Simulation summary

pyrite PtN2, (001) slab, 12.0 Å film | r²SCAN | computed band gap: 0.0 eV
Co2Al3 [R-3m] | MACE-MPA-0 (machine-learned potential) | V/N: 13 Å^3/atom
Ni4Au2Si7, (001) film, about 8 Å thick, with Pd for the outermost Ni | r²SCAN | DOS near EF (about ±0.2 eV): 0.377 states/eV per atom
NiAuSn3 [P2_1/c], (100) slab, 13.1 Å film | PBEsol (remark: doubtful) | DOS near EF (about ±0.2 eV): 0.473 states/eV per atom
Tl3OAt [P6_3/mmc], neutral native At interstitial, 30-atom cell, from the pure elements | HSE06 (remark: doubtful: it includes the strain energy of another functional's geometry) | ΔEf: 1.6 eV
Sc2TaRh9 [P4/mmm], neutral missing Rh atom (site 1 of 4), 48-atom cell, from the pure elements | r²SCAN | ΔEf: 2.5 eV
NiAs-type SnCu | HSE06 | DOS near EF (about ±0.4 eV): 0.286 states/eV per atom
Ta5Fe [P4/mmm] | HISS | DOS near EF (about ±0.2 eV): 0.680 states/eV per atom | spin polarization ratio near the Fermi energy: 6.64 % | highest spin moment of any atom: 2.358 μ_B
YRhGe [Pnma] | r²SCAN+SOC | DOS near EF (about ±0.4 eV): 0.477 states/eV per atom
RbLiZnO2 [C2/m], (100) slab, 14.3 Å film | r²SCAN | valence band maximum below the vacuum level: 2.9 eV
Sc2HfGe2 [P4/mbm], (100) slab, 7.1 Å film | HSE06 | DOS near EF (about ±0.2 eV): 0.880 states/eV per atom
Pd4SiP [I4_1/amd] | r²SCAN | lattice parameter a: 5.690 Å | c-axis lattice parameter: 11.39 Å | mass per unit volume: 8.727 g/cm³ | mean distance to the closest neighbouring atom: 2.463 Å | minimum nearest-neighbour distance: 2.462 Å